TiHfGe₂O₈ [I4̄m2]
functional: MACE-MPA-0 (machine-learned potential)
volume: 11.3 Å³/atom

Sn₂ZnCdO₆ [R3], Cr_Sn center (site 1 of 2), 1 out of 8
functional: GGA-PBEsol
lattice constant a: 5.377 Å
lattice constant c: 14.38 Å
mean distance from the doped site to its 6 nearest neighbours: 1.940 Å
change in volume per atom: -1.622 %

VCsBr₃ (112̄0) [P6₃/mmc], film thickness 11.2 Å
functional: GGA-PBE
remark: not the ground state
largest spin moment on one atom: 2.702 μB

GaAlNbScSb₂ [Cm]
functional: GGA-PBE
remark: doubtful: it includes the strain energy of another functional's geometry
formation energy: -0.29 eV/atom

NbSbO₅ [Cmc2₁]
functional: SevenNet-0 (machine-learned potential)
formation energy: -1.86 eV/atom

Mg₆S₄TeSe [P3]
functional: GGA-PBE
remark: doubtful
hole mass (harmonic mean over directions): 0.734 m_e

KRb₂AsCl₆ [Fm3̄m]
functional: r²SCAN
volume: 31.7 Å³/atom

Mo2SSe3 [P-6m2], neutral Se vacancy (site 2 of 3), 36-atom cell, from the pure elements
functional: BLYP
remark: doubtful: it includes the strain energy of another functional's geometry
formation energy: 1.78 eV

Ga₂TeSe [R3m], ultrathin sheet, 2 ML
functional: r²SCAN+D3(BJ)
remark: doubtful
electron affinity: 4.45 eV

ZnLiPSe₄ [I4̄]
functional: GGA-PBEsol
electron effective mass: 0.99 m_e

AlNi, slab model of the (110) surface, thickness of about 12 Å, with substitution of the outermost Al by Fe
functional: GGA-PBEsol
mean distance to the nearest neighbour: 2.436 Å
height between the outermost atoms: 10.12 Å
distance from a replaced site to the nearest atom of the rest of the film: 2.452 Å

GaInTe₂, Pb_Ga center in a sheet, 1 out of 9
functional: HSE06@PBE
remark: doubtful
net spin moment of the cell: 0.999 μB

RuTiO₄ [Cmmm]
functional: AM05
density of states within about 0.2 eV of the Fermi level: 0.609 states/eV per atom
spin polarisation near the Fermi level: -35.94 %
largest spin moment on one atom: 0.795 μB

Tl₂Ni₂Fe₂TeS₃ [C2]
functional: LDA
remark: not the ground state
density of states within about 0.4 eV of the Fermi level: 0.729 states/eV per atom
spin polarisation near the Fermi level: 13.11 %
largest spin moment on one atom: 1.644 μB

AlZrC₂ [P4/mmm]
functional: GGA-PBEsol
density of states within about 0.2 eV of the Fermi level: 0.597 states/eV per atom
mean Fermi velocity: 4.509 10⁵ m/s

Ta (110) [Im3̄m], film thickness 4.7 Å
functional: LDA
remark: doubtful: it includes the strain energy of another functional's geometry
surface energy: 2.65 J/m2
experimental value: Ta (bcc, Im-3m): mean surface energy 2.8 J/m²

TaAsP (100) [C2/m], film thickness 16.1 Å
functional: MACE-MPA-0+D3(BJ) (machine-learned potential)
surface energy: 2.00 J/m2

SnPb2CGe2 [P3m1], neutral Ge-on-Sn antisite, 24-atom cell
functional: PW91
density of states within about 0.4 eV of the Fermi level: 0.236 states/eV per atom

ZrHfTi₂Cr₂N₆ [C2]
functional: GGA-PBE
volume: 10.3 Å³/atom

TaAlO₄ (001) [C2/m], film thickness 18.6 Å
functional: TPSS
ionization potential: 6.86 eV

Ge₃Sb₆Se₂STe₉, ultrathin sheet
functional: revTPSS
remark: doubtful
electron affinity: 4.71 eV

TiMoSi4 [P2/c]
functional: GGA-PBEsol
shortest distance between two atoms: 2.490 Å

MoH [P4₂/mmc]
functional: GGA-PBEsol
lattice constant a: 2.934 Å
lattice constant c: 4.296 Å

Mg4ZnO5 [C2/m], (110) surface, 8.5 Å film
functional: MACE-MPA-0 (machine-learned potential)
surface energy: 2.11 J/m2